Computed values

- Ir(111) at a terrace loading of 1.0 O/nm², etch step *Ir + *O → IrO(g) (the Ir is an adatom, and takes O from the terrace), 1.02 nm² surface cell: rev-vdW-DF2//r²SCAN+rVV10 (remark: not checked against measurements; its electronic state is in doubt; the open-shell product is less sure) reaction energy (to the separated products) 4.78 eV
- decomposition step of surface-bound cyclic C(CHC)CH(O)CCHCHCH to cyclic C(CHC)CCHCHCCH(O) plus adsorbed H on Ru(10$\bar{1}$5): RPBE//rev-vdW-DF2 (remark: not checked against measurements) reaction energy (each species adsorbed separately) 0.13 eV
- 2×1-reconstructed clean Ge(001), reaction Sb (second layer) + Ge (top layer) → Sb (top layer) + Ge (second layer) (direct exchange between the top two layers; the two bonded atoms swap places directly, with no adatom or vacancy to help), 2.56 nm² surface cell: r²SCAN+rVV10 (remark: not checked against measurements; a bare dimer is flat rather than buckled in some state; the reference surface relaxed to a lower form) reaction energy -0.64 eV
- the reaction BO* → B* + O* on Mo(321): optB88-vdW//rev-vdW-DF2 (remark: not checked against measurements) reaction energy (each species adsorbed separately) 0.08 eV
- reaction AlH(Cp)* → AlH* + (Cp)* on Al/Ni-terminated NiAl(110): RPBE//rev-vdW-DF2 (remark: this method puts whole depositions too far uphill) reaction energy (each species adsorbed separately) 0.82 eV
- surface dissociation step AlF$_3$* + * → AlF$_2$* + F* on Al/Ir-terminated IrAl(110): optB88-vdW//rev-vdW-DF2 (remark: this method puts whole depositions too far uphill) reaction energy (each species adsorbed separately) 0.69 eV
- amorphous Si$_3$N$_4$ surface with 4.3 NH$_2$ nm⁻² and 4.3 NH nm⁻², reaction [C2H3O2]* + Mo(C6H6)2 → [C2H3O2]Mo(C6H6)* + C6H6 at a full inhibitor layer of acetic acid (bound by AcOH + NH2* → C2H3O2* + NH3; 4.3 per nm²), less one molecule per cell,, 1.16 nm² supercell: r²SCAN+rVV10 (remark: not checked against measurements; a structure isn't fully relaxed; its edge-sharing tetrahedra may be unusually reactive; one patch of a glass that a learned potential made; the separated products may be too high; the slab has a lower form) reaction energy (from the separated reactants to the separated products) -0.14 eV
- reaction Rh(CH2CCH2)* → Rh* + CH2CCH2* on Si-terminated MnP-type RhSi(011) (axes b < a < c): RPBE//rev-vdW-DF2 (remark: this method puts whole depositions too far uphill) reaction energy (each species adsorbed separately) 0.48 eV
- amorphous HfO$_2$ film surface with an areal OH density of 6.7/nm², reaction O-H* + HfCp(NMe2)3 → O-Hf(C5H5)(NMe2)2* + HNMe2 (HfCp(NMe2)3 = (cyclopentadienyl)tris(dimethylamido)hafnium) at a full inhibitor layer of iodoethane (bound by EtI → C2H5* + I*; 1.7 per nm²), 1.19 nm² supercell: ωB97M-V//r²SCAN+rVV10 (remark: not checked against measurements; one patch of a glass that a learned potential made) reaction energy (from the separated reactants to the separated products) -1.17 eV
- amorphous Al$_2$O$_3$ film surface with an areal OH density of 7.2/nm², reaction O-H* + MoCl5 → O-MoCl4* + HCl at a full inhibitor layer of HCOOH (bound by HCOOH + OH* → CHO2* + H2O; 4.5 per nm²), 1.11 nm² supercell: r²SCAN+rVV10 (remark: not checked against measurements; one patch of a glass that a learned potential made; other bonds change too; the slab has a lower form) reaction energy (from the separated reactants to the adsorbed products) -0.22 eV, reaction energy (from the separated reactants to the separated products) 0.16 eV
- CHNH$_2$_ads → CHNH_ads + H_ads on silicon-terminated tetragonal WSi$_2$(112): optB88-vdW//rev-vdW-DF2 (remark: not checked against measurements; the surface itself rearranges) reaction energy (each species adsorbed separately) -0.35 eV
- the reaction RuF5* + Si* → RuF4* + SiF* on Ru/Si-terminated CsCl-type RuSi(110): RPBE//rev-vdW-DF2 (remark: this method puts whole depositions too far uphill) reaction energy (each species adsorbed separately) -1.33 eV
- 5-fold site of α-AlF$_3$(01$\bar{1}$2), ligand transfer F* + SiHCl(CH3)2 → Cl* + SiHF(CH3)2, which hands Cl to a top Al atom (originally bonded to 5 F), 1.92 nm² surface cell: rev-vdW-DF2//r²SCAN+rVV10 (remark: not checked against measurements; the ligand ends on another atom) reaction energy (from the separated reactants to the separated products) -0.01 eV, desorption energy of the gaseous product 0.69 eV
- amorphous SiO2 of ordinary density, built by bond switching, reaction Si-O + H2O → Si-OH + H-O of one molecule with one Si-O bond, lowest found in a search over such bonds: PBE0-D3(BJ) on r²SCAN+rVV10 geometries (remark: the same calculation in r2SCAN+rVV10 missed its lab check on reaction energies; the glass is a bond-switching model) reaction energy (from the free gas and the empty glass, negative if favourable) -0.88 eV
- the reaction PH* → H* + P* on Al-terminated RuAl(100): rev-vdW-DF2 (remark: not checked against measurements) reaction energy (each species adsorbed separately) -0.69 eV
- bare W(110), reaction Mo(CO)6 → Mo(CO)6* (between the inhibitors) at a full inhibitor layer of (dimethylamino)trimethylsilane (bound by SiMe3(NMe2) → SiC5H14N* + ½ H2; 2.0 per nm²), 1.48 nm² cell: r²SCAN+rVV10 (remark: not checked against measurements; the inhibitors move aside, over an unknown barrier) reaction energy (from the separated reactants to the adsorbed products) -3.82 eV
- SiCl$_3$I_ads → SiCl$_3$_ads + I_ads on silicon-terminated Mo$_3$Si(110): rev-vdW-DF2 (remark: not checked against measurements; an adsorbed state has a lower form, perhaps behind a barrier) reaction energy (each species adsorbed separately) -1.45 eV
- Cu native-oxide surrogate, Cu$_2$O(100) with 5.6 bridging OH per square nanometer, reaction [C4H9O3P]H* + MoCl5 → [C4H9O3P]MoCl4* + HCl at a full inhibitor layer of butylphosphonic acid (bound by BuPO3H2 + OH* → PC4H10O3* + H2O; 5.6 per nm²), less one molecule per cell,, 1.43 nm² supercell: r²SCAN+rVV10 (remark: not checked against measurements; the reference layer relaxed to a lower form) reaction energy (from the separated reactants to the separated products) 0.71 eV
- clean (100) surface of TiN, reaction [C6H6N]* + MoCl5 → Cl* + [C6H6N]MoCl4 at a full inhibitor layer of aniline (bound by aniline → C6H6N* + ½ H2; 4.5 per nm²), 1.78 nm² supercell: optB88-vdW//r²SCAN+rVV10 (remark: not checked against measurements; in the adsorbed product the ligand only bridges to the surface; other bonds change too) reaction energy (from the separated reactants to the adsorbed products) -1.04 eV
- CHCHCHCHC(a) → CCHCHCHC(a) + H(a) on the Rh(111) facet: rev-vdW-DF2 (remark: not checked against measurements) reaction energy (each species adsorbed separately) -0.23 eV
- otherwise clean Ge(001)-2×1, reaction SiH2Cl* → SiH2* + Cl* (decomposition of an adsorbed fragment; the group's Cl moves to a surface Ge atom that is bonded to its site, and its Si atom bonds to a surface Ge atom that is bonded to its site) at neighbouring atoms of two dimers in one row (Ge-SiH2Cl and Ge-Cl), 2.56 nm² cell: RPBE//r²SCAN+rVV10 (remark: not checked against measurements) reaction energy 0.43 eV, reaction energy (to the product, at the best site found) 0.12 eV
- amorphous Al$_2$SiO$_5$ network, reaction Si-O + NH3 → Si-NH2 + H-O of one molecule with one Si-O bond, lowest value found among bonds of this type: r²SCAN+rVV10 (remark: this method missed its lab check on reaction energies; a learned potential made the glass; the search is unsure in glasses with a metal) reaction energy (from the free gas and the empty glass, negative if favourable) -0.58 eV
- reaction SiClOC(CH3)(CHC(CH3)(O))* → acac* + SiCl* on Sc/Si-terminated ScSi(010) (axes c < a < b), acac: acetylacetonate: optB88-vdW//rev-vdW-DF2 (remark: not checked against measurements; the program warned about an electronic state; a bond is so stretched that an adsorbate may be little more than its pieces) reaction energy (each species adsorbed separately) -0.54 eV
- surface dissociation step CH$_3$NH* + * → CH$_2$NH* + H* on Co/Si-terminated CoSi(100): rev-vdW-DF2 (remark: not checked against measurements) reaction energy (each species adsorbed separately) 0.32 eV
- bare (111) face of copper, reaction AlHMe2 → AlMe2* + H* (AlHMe2 = hydridodimethylaluminium), 0.88 nm² supercell: rev-vdW-DF2//r²SCAN+rVV10 (remark: not checked against measurements) reaction energy (from the separated reactants to the adsorbed products) -1.48 eV
- Co(0001) surface with a full monolayer of hydrogen adsorbed at fcc sites, reaction SiMe3(NMe2) → SiMe3* + NMe2* (with further changes of bonds; SiMe3(NMe2) = (dimethylamino)trimethylsilane), 0.84 nm² supercell: RPBE//r²SCAN+rVV10 (remark: not checked against measurements; a product has no bond to the surface, and might desorb; other bonds change too) reaction energy (from the separated reactants to the adsorbed products) 2.72 eV
- the reaction SiHCl* → SiCl* + H* on Si-terminated TiSi(210) (axes b < c < a): RPBE//rev-vdW-DF2 (remark: not checked against measurements) reaction energy (each species adsorbed separately) 0.29 eV
- Si(100)-(2×1) slab fully H-capped at the dimers, one H per dimer atom, etch step H(g) → H (on its neighbour Ge), with the surface's Si-Ge parted (the first reaction of H• near the Si-Ge back bond of (*Ge)2(*SiH)SiH; Ge in place of two of the site's Si neighbours), 1.18 nm² surface cell: rev-vdW-DF2//r²SCAN+rVV10 (remark: not checked against measurements) reaction energy (from the separated reactants to the product) -0.99 eV
- hydrogenated amorphous SiCN with 39 atomic percent hydrogen (simulated as Si$_{36}$N$_{22}$C$_{28}$H$_{54}$), reaction Si-CH3 + HF → Si-F + CH4 of one molecule with one Si-CH3 bond, one typical bond, r = 1.86 Å, θ(Si–C–X) = 109°/112°/113°, nearest neighbors of attacked Si: 3 N and 1 C, of leaving C: 3 H and 1 Si: rev-vdW-DF2 on r²SCAN+rVV10 geometries (remark: the same calculation in r2SCAN+rVV10 missed its lab check on reaction energies; the glass is a bond-switching model) reaction energy (from the free gas and the empty glass, with the by-product removed to the gas, negative if favourable) -1.52 eV
- surface dissociation step Hf(CH$_3$)$_2$* + * → Hf(CH$_2$)(CH$_3$)* + H* on Hf/N-terminated HfN(100): RPBE//rev-vdW-DF2 (remark: this method puts whole depositions too far uphill; the program warned about an electronic state) reaction energy (each species adsorbed separately) -0.03 eV
- SiBr$_2$Cl_ads → SiBr$_2$_ads + Cl_ads on silicon-terminated NbSi$_2$(10$\bar{1}$2): r²SCAN+rVV10//rev-vdW-DF2 (remark: not checked against measurements) reaction energy (each species adsorbed separately) -0.43 eV
- reaction Ta(N(CH3)2)2N* → Ta(N(CH3)2)2* + N* on N-terminated ε-TaN(10-11): optB88-vdW//rev-vdW-DF2 (remark: this method puts whole depositions too far uphill) reaction energy (each species adsorbed separately) 1.32 eV